According to DFT-PBEsol, Mg3PSb (space group Cmme, orthorhombic) has a mean density of states in a window of roughly ±0.4 eV centred on E_F of 0.214 states/eV per atom.
According to DFT-PBEsol, a Br-for-Te substitution (next to 1 Bi and 5 Sb) in BiSb3SeTe5 (space group P1, triclinic) (1 in 15) has an a-axis length of 4.265 angstrom, a unit-cell parameter b of 7.436 angstrom, a lattice parameter c of 10.18 angstrom, an average distance from the impurity site to the 6 nearest atoms of 3.207 angstrom and an atomic volume change ΔΩ/Ω_0 of 0.219 %.